DFT results

Compound	Case	Method	Remark	Change in vacuum level on adsorption (after minus before) [eV]
hydroxylated monoclinic ZrO2(-111), with 4.5 bridging OH per nm²	adsorbed product of the step O-H* + TiCl4 → O-TiCl3* + HCl, coverage 0.75 per nm²	r²SCAN on r²SCAN+rVV10 geometries	the product may have lower forms	1.07
hydroxylated (-111) surface of monoclinic HfO2 with 2.3 terminal and 2.3 bridging OH groups per nm²	adsorbed product of the step O-H* + O-Ti(OiPr)3* → (O)2Ti(OiPr)2* + iPrOH (earlier: Ti(OiPr)4 binds at O-H and loses OiPr as iPrOH), θ = 0.76 nm⁻²	r²SCAN on r²SCAN+rVV10 geometries	the product may have lower forms	-0.41
bare α-Al2O3(0001)	intact adsorbed HCHO, coverage 0.73 per nm²	r²SCAN on r²SCAN+rVV10 geometries	-	0.37
diamond(111), with one H on each top C atom	adsorbed product of the step C-H* + MoO2Cl2 → C-MoO2Cl* + HCl, coverage 1.14 per nm²	r²SCAN on r²SCAN+rVV10 geometries	the product may have lower forms	1.03
α-cristobalite SiO2 (101) with silanol number α_OH = 4.9 nm⁻² (single silanols)	adsorbed product of the step O-Zr(NEtMe)3* + O3 → O-Zr(NEtMe)2(NMeCHMe-OOOH)* (earlier: Zr(NEtMe)4 binds at O-H and loses NEtMe as HNEtMe), θ = 0.61 nm⁻²	r²SCAN on r²SCAN+rVV10 geometries	the product may have lower forms	-0.37
bare Si0.5Ge0.5(100), with buckled dimers (p(2×2))	reacted ZnEt2 (split into C2H5Zn (on Ge) and C2H5 (on Si)), coverage 0.82 per nm²	r²SCAN on r²SCAN+rVV10 geometries	one random arrangement of the alloy; other products may be lower	-0.58
beta-Ga2O3 (010) (clean surface)	intact adsorbed pyridine, θ = 0.73 nm⁻²	r²SCAN on r²SCAN+rVV10 geometries	the surface is metastable, as it has a lower form	-1.26
OH-terminated anatase TiO2(001) (4.7 terminal OH nm⁻²)	adsorbed product of the step O-Ti(NMe2)3* + O3 → O-Ti(NMe2)2(NMeCH2-OOOH)* (earlier: Ti(NMe2)4 binds at O-H and loses NMe2 as HNMe2), θ = 0.78 nm⁻²	r²SCAN on r²SCAN+rVV10 geometries	the real surface's full reconstruction is left out; the product may have lower forms	-0.74
clean 4H-SiC (11-20)	intact adsorbed acetylacetone (enol), θ = 0.93 nm⁻²	r²SCAN on r²SCAN+rVV10 geometries	at best metastable, as a reacted form is lower	-0.35
OH- and H-passivated Ge(100)-2×1 (one of each per dimer, OH lining one side of the row and H the other)	adsorbed product of the step O-H* + Zr(NMe2)4 → O-Zr(NMe2)3* + HNMe2, θ = 0.78 nm⁻²	r²SCAN on r²SCAN+rVV10 geometries	the product may have lower forms	-0.48
pristine InP(110)	intact adsorbed SiMe3(NMe2), θ = 0.68 nm⁻²	r²SCAN on r²SCAN+rVV10 geometries	-	-0.85
bare wurtzite ZnO(10-10)	adsorbed product of the step Ti(OiPr)4 → Ti(OiPr)3* + OiPr*, coverage 0.75 per nm²	r²SCAN on r²SCAN+rVV10 geometries	the product may have lower forms	-1.11
AlN(0001) with three OH and one H2O per four outermost Al atoms, one on each	reacted SiH2Cl2 (split into ClH2Si (on O) and Cl (with no bond to the surface)), θ = 1.00 nm⁻²	r²SCAN on r²SCAN+rVV10 geometries	the slab has an unscreened polarization field; the surface is metastable, as it has a lower form; other products may be lower	1.08
bare β-Si3N4(0001)	reacted H2 (split into H (on N) and H (on Si)), coverage 0.67 per nm²	r²SCAN on r²SCAN+rVV10 geometries	the surface is metastable, as it has a lower form; other products may be lower	-0.13
hydroxylated hexagonal La2O3(0001) (10.0 OH/nm²)	intact adsorbed acetic acid, θ = 0.83 nm⁻²	r²SCAN on r²SCAN+rVV10 geometries	one of several forms of this termination; the surface is metastable, as it has a lower form; at best metastable, as a reacted form is lower; a bond of the surface opens	0.37
pristine Cu2O(111)	reacted SiH2(NEt2)2 (split into C8H21N2Si (on Cu and O) and H (on Cu)), θ = 0.81 nm⁻²	r²SCAN on r²SCAN+rVV10 geometries	another termination may be more stable; the surface is metastable, as it has a lower form; includes a rearrangement of the slab; other products may be lower	-1.43